DFT results

Within r2SCAN+SOC, a neutral N vacancy (next to 4 Mo and 2 Nb) in NbMoN2 (space group Pmma, no. 51) (32 atoms/cell) is found to have a density of states within about 0.4 eV of the Fermi energy of 0.408 states/eV per atom.
Within rev-vdW-DF2, a nanosheet of HfZr2STe5 (space group Cm, no. 8) (number of layers: 2) is found to have a computed band gap of 0.00 eV.
a (100)-oriented CoAu8 surface (space group I4/mmm, no. 139) (17.4 Å thick film) was studied in DFT-PBEsol (remark: not the ground state), where its workfunction equals 5.13 eV.
Within MACE-MPA-0 (machine-learned potential), a (101)-oriented BaRh2B2 surface (space group I4/mmm, no. 139) (7.3 Å thick film) is found to have a surface energy of 1.22 J m⁻².
a (100)-oriented LaCoGe3 surface (space group I4mm, no. 107) (4.3 Å thick film) was studied in r2SCAN+rVV10, where its density of states within about 0.2 eV of the Fermi energy equals 0.903 states/eV per atom.
A substitutional Pd impurity at the Al site in YAlO3 perovskite (with 12.5% palladium) was studied in GW (G₀W₀@r2SCAN), where its computed occupied-unoccupied gap equals 2.683 eV.
Ag2SnTe3 (space group Cc, no. 9) was studied in DFT-PBEsol, where its shear modulus (VRH average) equals 12.94 GPa, its E_Hill equals 35.32 GPa and its νH equals 0.365.
Measurements on In0.5Ga0.5As (alloy, F-43m) find a band gap of 0.72 eV (polycrystal, 300 K, direct, n = 5e16 to 2.5e18 cm-3, photoconductivity). Within HSEsol, a (110)-oriented ordered In0.5Ga0.5As surface (space group I-42d, no. 122) (10.4 Å thick film) is found to have a computed direct band gap of 1.391 eV.
Neutral antisite Fe on the Sr sublattice in LiSr2Fe2N3 (space group C2/c, no. 15) (pure-element reservoirs, 32-atom supercell) was studied in DFT-r2SCAN (remark: doubtful: it includes the strain energy of another functional's geometry), where its formation energy E_f equals 3.99 eV.
RaPo (space group Fm-3m) was studied in PET-MAD-S 1.6 (machine-learned potential), where its shear modulus (VRH average) equals 18.72 GPa, its E_Hill equals 45.46 GPa, its elastic stiffness constant C11 equals 67.84 GPa, its elastic stiffness constant C12 equals 5.79 GPa, its elastic stiffness constant C44 equals 13.19 GPa and its νH equals 0.214.
Within MACE-MPA-0 (machine-learned potential), a neutral Cl vacancy in Cs2LiTlCl6 (space group Fm-3m, no. 225) (pure-element reservoirs, 30-atom supercell) is found to have a formation energy E_f of 1.24 eV.
Within r2SCAN+rVV10, a (100)-oriented RbNa2Bi surface (space group Pmmn, no. 59) (10.9 Å thick film) is found to have a surface energy of 0.41 J m⁻².